{"compound": "P-4m2 phase of Si₃Ge with titanium substituted for 6.25% of its germanium atoms (7.5×10²⁰ dopants per cm³)", "system": "ordered alloy phase, periodic dopants in the neutral charge state, undoped r2SCAN lattice vectors, spin-orbit effects omitted", "method": "HSE06 on r²SCAN geometries", "remark": "not checked against measurements", "mean energy of the Ti d level in the valence band (above the valence band edge) [eV]": -1.02, "bottom of the Ti d level in the valence band (above the valence band edge) [eV]": -1.10, "top of the Ti d level in the valence band (above the valence band edge) [eV]": -0.97, "filling of the Ti d level in the valence band [%]": 100, "share on Ti of the Ti d level in the valence band [%]": 28}